First-principles data

crystal	symmetry	system	method	remark	result	measured
Ag3In2(PO4)3	C2/c	-	r2SCAN+rVV10	-	net moment 0.0 μB per atom	-
ruthenium diselenide	#205	-	r²SCAN	-	net moment 0.0 μB per atom	-
scheelite scandium orthovanadate	-	-	r2SCAN+rVV10	-	surface energy of the lowest termination of (001) 0.921 J/m²	-
tristrontium aluminate	#139	-	DD-RSH-CAM with spin-orbit coupling	-	calculated band gap 5.3 eV	Sr3Al2O6 (Pa-3): band gap 6.3 eV
scandium silicide ScSi₃	#63	interstitial N atom	r²SCAN	-	binding energy of one added N atom 0.12 eV; volume that one added N atom takes up 6.8 Å³; change of the cell's net moment with one N atom added 0.00 μB	-
Zr-Co-Ag compound Zr₄CoAg	#124	-	r²SCAN	-	volume 20 Å³ per atom	-
HeLa₁₆	#156	no spin	r²SCAN	-	energy of formation 0.1 eV per atom	-
tantalum gallium nitride Ta₂GaN	#194	phosphorus dissolved at low concentration	r²SCAN	-	heat of solution of P on N's site 1.17 eV; heat of solution of P on N's site at saturation 2.68 eV; change of volume by one atom of P on N's site 12.0 Å³	-
In₂GeSe	#122	-	r2SCAN+rVV10	-	shear modulus 22 GPa; Young's modulus 57 GPa	-
In2SbAs	P-4m2	face: (0 0 1)	r²SCAN	-	share of the equilibrium shape on {001} 0.0 %	-
Pr2NiGe3	P6/mmm	-	r²SCAN	4f moments left out	net moment 0.0 μB per atom	-
chalcopyrite zinc silicon diarsenide	#122	-	r2SCANh	-	volume 21 Å³ per atom	-
Ca₈Mg₈SbO₄(AsO₄)₇F₈	#5	-	r2SCANh	-	volume 12 Å³ per atom	-
titanium niobium carbide TiNb₃C₄	#65	-	r²SCAN	-	elongation of the equilibrium shape 1; flatness of the equilibrium shape 1.05; mean surface energy of the equilibrium shape 1.608 J/m²; formation energy of a 5 nm particle -0.580 eV per atom; sphericity of the equilibrium shape 0.81	-
lanthanum mercury oxide La₃HgO₂	#164	(10-10) face	r²SCAN	-	surface energy 0.8 J/m²	-
cadmium lead antimonide Cd₂Pb₂Sb₃	#12	-	r2SCAN+rVV10	-	calculated least direct gap 0.35 eV	-
Ag₂PbZnTe₃S	#8	-	r2SCAN+rVV10	-	density 6.28 g/cm³; energy above competing phases 196 meV/atom; cohesive energy 2.91 eV/atom; states at Fermi level 0.31 per eV per atom	-
bismutocolumbite (bismuth orthoniobate)	-	interstitial Ni atom	r2SCAN, against HSE06's band edges	-	defect's donor level, below the conduction-band bottom 0.88 eV; defect's acceptor level, above the valence-band top 3.63 eV; defect's deepest level, from the nearer band edge 1.77 eV	-
vanadium tetraphosphide	#15	interstitial C atom	r²SCAN	with the framework broken	binding energy of one added C atom -2.58 eV	-
Si₂S	#63	-	HSE06+D3	-	volume 20 Å³ per atom	-
PdCd₇Si₈As₄P₁₂	#1	-	r2SCANh	-	calculated band gap 0.5 eV	-
La-Ni-Ag compound La₂Ni₂Ag	#65	(061) face, no spin	r²SCAN	-	work function 2.8 eV	-
CuGeAsS	#160	-	r²SCAN	-	net moment 0.0 μB per atom	-
Gd7YGa8O24	Cm	(13-1) surface	r²SCAN	-	surface energy 1.5 J/m²	-